DFT results

The reaction Mo(NMe2)4 → Mo(NMe2)3* + NMe2* (Mo(NMe2)4 = tetrakis(dimethylamido)molybdenum) on a-WO3 with 4.1 OH/nm² (W native oxide model) (simulation cell cross-section 1.46 nm²) was studied in rev-vdW-DF2//r²SCAN+rVV10 (remark: r2SCAN+rVV10 missed its lab check on barriers; from a constrained structure, not a true saddle; its electronic state is in doubt; one patch of a glass that a learned potential made), where its activation barrier (from the adsorbed state) equals 0.50 eV and its transition-state energy (relative to the separated reactants) equals -1.34 eV.

The reaction [C4H9S]* + Mo(CO)6 → [C4H9S]Mo(CO)5* + CO at a full inhibitor layer of butanethiol (bound by BuSH → C4H9S* + ½ H2; 5.6 per nm²) on bare TiN(100) (1.78 nm² cell) was studied in rev-vdW-DF2//r²SCAN+rVV10 (remark: not checked against measurements; from a constrained structure, not a true saddle; its electronic state is in doubt; the reference layer relaxed to a lower form), where its activation barrier (from the adsorbed state) equals 5.43 eV.

The reaction Mo(NMe2)3* + H2 → MoH(NMe2)2* + HNMe2 on Cu2O(100) with 5.6 bridging OH per nm² (a model of copper's native oxide), carrying the product of O-H* + Mo(NMe2)4 → O-Mo(NMe2)3* + HNMe2 (simulation cell cross-section 1.43 nm²) was studied in HSE06-D3(BJ)//r²SCAN+rVV10 (remark: not checked against measurements; its electronic state is in doubt), where its activation barrier (from the adsorbed state) equals 1.17 eV and its transition-state energy (relative to the separated reactants) equals 1.12 eV.

Within rev-vdW-DF2//r²SCAN+rVV10, the reaction Ge-H* + SnCl4 → Ge-SnCl3* + HCl on H/Ge(100)-(2×1) at one H per dimer atom (simulation cell cross-section 1.28 nm²) (remark: r2SCAN+rVV10 missed its lab check on barriers; an approximate top, which may be no true saddle) is found to have an activation barrier (from the adsorbed state) of 0.94 eV and a transition-state energy (relative to the separated reactants) of 0.57 eV.

Within rev-vdW-DF2//r²SCAN+rVV10, the reaction CoCp2 → C10H9Co* + H* (by C-H scission; CoCp2 = bis(cyclopentadienyl)cobalt) on bare Mo(110) surface (simulation cell cross-section 1.12 nm²) (remark: r2SCAN+rVV10 missed its lab check on barriers; crowded by its periodic images; the adsorbed molecule has a nearly broken bond) is found to have an activation barrier (from the adsorbed state) of 0.51 eV.

The reaction [C6H5N]H* + Ru(EtCp)2 → [C6H5N]Ru(EtCp)* + EtCpH (Ru(EtCp)2 = bis(ethylcyclopentadienyl)ruthenium) at a full inhibitor layer of aniline (bound by aniline → C6H6N* + ½ H2; 3.3 per nm²) on bare Ru(10-10) surface (simulation cell cross-section 0.92 nm²) was studied in rev-vdW-DF2//r²SCAN+rVV10 (remark: not checked against measurements; a spectator ligand has slipped on or left its metal; an unconfirmed saddle; crowded by its periodic images; its electronic state is in doubt; r2SCAN+rVV10's magnetism here may be an artefact), where its activation barrier (from the adsorbed state) equals 3.35 eV.

The reaction Mo(MeCp)(CO)(NO)* + H2 → MoH(CO)(NO)* + MeCpH on AlN(0001), with NH2 on three in four of the top Al atoms and NH3 on the rest, carrying the product of Mo(MeCp)(CO)2(NO) → Mo(MeCp)(CO)(NO)* + CO (simulation cell cross-section 1.00 nm²) was studied in optB88-vdW//r²SCAN+rVV10 (remark: not checked against measurements; the adsorbed and transition states count from slightly different forms of the surface; the polar slab has an unscreened field; the reference surface relaxed to a lower form), where its activation barrier (from the adsorbed state) equals 1.46 eV.

Within optB88-vdW//r²SCAN+rVV10, the reaction MoOCl(μ-O)* + H2 → MoHO(μ-O)* + HCl on Si(100)-(2×1), with one H on each dimer atom, carrying the product of Si-H* + MoO2Cl2 → Si-MoO2Cl* + HCl (with one of its O inserted into a bond of the surface) (simulation cell cross-section 1.18 nm²) (remark: not checked against measurements; a barrierless path may exist; a lower path may exist; a spin crossing wasn't calculated; the precursor's own reaction is doubtful) is found to have an activation barrier (from the adsorbed state) of 1.40 eV.

The reaction C4H9S* + H* → BuSH at a full inhibitor layer of butanethiol (bound by BuSH + NH2* → C4H9S* + NH3; 3.8 per nm²) on aminated m-HfO2(001) slab carrying bridge-bonded NH2 (3.8 nm⁻²) and bridge-bonded OH (3.8 nm⁻²) (simulation cell cross-section 1.06 nm²) was studied in optB88-vdW//r²SCAN+rVV10 (remark: r2SCAN+rVV10 missed its lab check on layers' densities and losses; a lower path may exist; the slab has a lower form), where its activation barrier equals 0.93 eV.

The reaction OH* + PhPO3H2 → C6H6O3P* + H2O (PhPO3H2 = phenylphosphonic acid) on methylated amorphous SiO2 (a model of SiOCH), with 2.8 Si-CH3 and 1.4 OH per nm² (1.45 nm² cell) was studied in ωB97M-V//r²SCAN+rVV10 (remark: r2SCAN+rVV10 missed its lab check on barriers; a higher saddle may lie on the way; one patch of a glass that a learned potential made; the slab may have a lower form), where its activation barrier (from the adsorbed state) equals 0.98 eV and its transition-state energy (relative to the separated reactants) equals -0.48 eV.

The reaction O-H* + Ru(EtCp)2 → O-Ru(EtCp)* + EtCpH (Ru(EtCp)2 = bis(ethylcyclopentadienyl)ruthenium) on disordered RuO2 layer on Ru(0001), with 3.8 OH per nm² (a model of ruthenium's native oxide) (simulation cell cross-section 1.57 nm²) was studied in RPBE//r²SCAN+rVV10 (remark: r2SCAN+rVV10 missed its lab check on barriers; a lower path may exist; its electronic state is in doubt; one patch of a glass that a learned potential made), where its activation barrier (from the adsorbed state) equals 2.01 eV and its transition-state energy (relative to the separated reactants) equals 2.53 eV.

The reaction Mo(CO)2(NO)* + H2 → Mo(CO)(NO)(H2)* + CO on amorphous TiO2 with 4.1 OH per nm², carrying the product of O-H* + Mo(MeCp)(CO)2(NO) → O-Mo(CO)2(NO)* + MeCpH (1.46 nm² cell) was studied in HSE06-D3(BJ)//r²SCAN+rVV10 (remark: not checked against measurements; one patch of a glass that a learned potential made), where its activation barrier (from the adsorbed state) equals 2.00 eV, its transition-state energy (relative to the separated reactants) equals 1.58 eV, its reaction energy (from the separated reactants to the adsorbed products) equals 1.06 eV, its reaction energy (from the separated reactants to the separated products) equals 1.20 eV and its desorption energy of the gaseous product equals 0.14 eV.

The reaction RuCpEt(CO)2 → Ru(C5H5)Et(CO)* + CO* (RuCpEt(CO)2 = dicarbonyl(cyclopentadienyl)(ethyl)ruthenium) on bare Co(0001) surface (simulation cell cross-section 0.84 nm²) was studied in RPBE//r²SCAN+rVV10 (remark: r2SCAN+rVV10 missed its lab check on barriers), where its activation barrier (from the adsorbed state) equals 0.21 eV and its transition-state energy (relative to the separated reactants) equals 0.64 eV.

The reaction MoOF4 → MoF4* + O* on bare c-TaN(100) (distorted) (simulation cell cross-section 1.54 nm²) was studied in optB88-vdW//r²SCAN+rVV10 (remark: r2SCAN+rVV10 missed its lab check on barriers; a lower path may exist; a structure isn't fully relaxed; its electronic state is in doubt; the ideal slab's distortion is peculiar to this cell), where its activation barrier (from the adsorbed state) equals 1.24 eV and its transition-state energy (relative to the separated reactants) equals -4.56 eV.

Within optB88-vdW//r²SCAN+rVV10, the reaction Ru(Et-chd)* + H2 → Ru(H2)* + Et-chd (with the co-reactant's H-H bond parted) on amorphous Ta2O5 with 4.7 OH per nm², carrying the product of Ru(PhEt)(Et-chd) → RuC8H12* + C8H10* (and then C8H10 leaves to the gas) (simulation cell cross-section 1.27 nm²) (remark: not checked against measurements; a barrierless path may exist; a higher saddle may lie on the way; a lower path may exist; includes a rearrangement of the surface; one patch of a glass that a learned potential made; the precursor's own reaction is doubtful; the slab has a lower form) is found to have an activation barrier (from the adsorbed state) of 1.33 eV.

Within RPBE//r²SCAN+rVV10, the reaction PC8H19O3* → C8H18 + PHO3* at a full inhibitor layer of octylphosphonic acid (bound by OctPO3H2 → PC8H18O3* + ½ H2; 5.4 per nm²) on bare W(110) surface (simulation cell cross-section 1.48 nm²) (remark: r2SCAN+rVV10 missed its lab check on layers' densities and losses) is found to have an activation barrier of 1.90 eV.

Within optB88-vdW//r²SCAN+rVV10, the reaction [C6H6N]* + Ru(EtCp)2 → EtCp* + [C6H6N]Ru(EtCp) (Ru(EtCp)2 = bis(ethylcyclopentadienyl)ruthenium) at a full inhibitor layer of aniline (bound by aniline → C6H6N* + ½ H2; 4.3 per nm²), less one molecule per cell, on NiAl (110), bare (simulation cell cross-section 0.92 nm²) (remark: not checked against measurements; a higher saddle may lie on the way; a lower path may exist; crowded by its periodic images; from a constrained structure, not a true saddle) is found to have an activation barrier (from the adsorbed state) of 4.16 eV.

Within r²SCAN+rVV10, the reaction HfCp(NMe2)3 → C11H22HfN3* + H* (by C-H scission; HfCp(NMe2)3 = (cyclopentadienyl)tris(dimethylamido)hafnium) on bare Cu(100) (1.01 nm² cell) (remark: this method missed its lab check on barriers; crowded by its periodic images; the adsorbed molecule has a nearly broken bond) is found to have an activation barrier (from the adsorbed state) of 1.20 eV.

The reaction Ge-H* + MoOCl4 → Ge-Cl* + MoHOCl3 on Si0.5Ge0.5(100)-2×1 surface with one hydrogen atom bonded to each end of every dimer (simulation cell cross-section 1.22 nm²) was studied in HSE06-D3(BJ)//r²SCAN+rVV10 (remark: r2SCAN+rVV10 missed its lab check on barriers; an electron probably moves on adsorption; its electronic state is in doubt; one random arrangement of the alloy), where its activation barrier (from the adsorbed state) equals 0.79 eV.

Within ωB97M-V//r²SCAN+rVV10, the reaction O-H* + MoO2(acac)2 → O-MoO2(acac)* + Hacac (MoO2(acac)2 = bis(acetylacetonato)dioxomolybdenum) at a full inhibitor layer of acetic acid (bound by AcOH + OH* → C2H3O2* + H2O; 5.4 per nm²) on amorphous Al2O3 with 7.2 OH per nm² (1.11 nm² cell) (remark: not checked against measurements; crowded by its periodic images; one patch of a glass that a learned potential made; the inhibitors move aside, over an unknown barrier; the reference layer relaxed to a lower form; the slab has a lower form) is found to have an activation barrier (from the adsorbed state) of 2.73 eV.

The reaction BuPO3H2* → BuPO3H2 at a full inhibitor layer of butylphosphonic acid (bound by BuPO3H2 + OH* → PC4H10O3* + H2O; 3.4 per nm²) on amorphous MoO3 surface bearing 4.1 OH groups per square nanometer, a model of the native oxide on Mo metal (simulation cell cross-section 1.46 nm²) was studied in r²SCAN+rVV10 (remark: this method missed its lab check on layers' densities and losses; from a constrained structure, not a true saddle; one patch of a glass that a learned potential made), where its activation barrier equals 1.42 eV.

The reaction RuCp2 → Ru(C5H5)* + C5H5* (RuCp2 = bis(cyclopentadienyl)ruthenium) on hydroxylated wz-ZnO(0001) slab with a bridging OH surface density of 5.6 nm⁻² (simulation cell cross-section 1.08 nm²) was studied in rev-vdW-DF2//r²SCAN+rVV10 (remark: r2SCAN+rVV10 missed its lab check on barriers; from a constrained structure, not a true saddle; the polar slab has an unscreened field), where its activation barrier (from the adsorbed state) equals 1.56 eV and its transition-state energy (relative to the separated reactants) equals 0.99 eV.

The reaction [C6H6N]* + MoCl5 → Cl* + [C6H6N]MoCl4 at a full inhibitor layer of aniline (bound by aniline + OH* → C6H6N* + H2O; 3.3 per nm²), less one molecule per cell, on hydroxylated hexagonal La2O3(0001) slab with a surface OH concentration of 10.0 nm⁻² (simulation cell cross-section 1.20 nm²) was studied in r²SCAN+rVV10 (remark: not checked against measurements; the adsorbed precursor is ionized, so this holds only at about one per cell; the slab has a lower form; the surface has many forms, and lower ones may exist), where its activation barrier (from the adsorbed state) equals 0.24 eV.

The reaction O-H* + Mo(PhEt)2 → O-Mo(PhEt)(PhEt·H)* (Mo(PhEt)2 = bis(ethylbenzene)molybdenum) on amorphous Si2N2O surface terminated with 1.7 NH2, 3.4 OH and 3.4 NH groups per nm² (simulation cell cross-section 1.18 nm²) was studied in rev-vdW-DF2//r²SCAN+rVV10 (remark: r2SCAN+rVV10 missed its lab check on barriers; a higher saddle may lie on the way; a lower path may exist; an unconfirmed saddle; its edge-sharing tetrahedra may be unusually reactive; one patch of a glass that a learned potential made; the slab has a lower form), where its activation barrier (from the adsorbed state) equals 1.39 eV and its transition-state energy (relative to the separated reactants) equals 0.58 eV.

Within rev-vdW-DF2//r²SCAN+rVV10, the reaction MoO2(acac)2 → MoO(acac)2* + O* (MoO2(acac)2 = bis(acetylacetonato)dioxomolybdenum) on bare Pt(111) (1.67 nm² cell) (remark: r2SCAN+rVV10 missed its lab check on barriers; a higher saddle may lie on the way; an unconfirmed saddle; its electronic state is in doubt) is found to have an activation barrier (from the adsorbed state) of 1.18 eV and a transition-state energy (relative to the separated reactants) of -0.57 eV.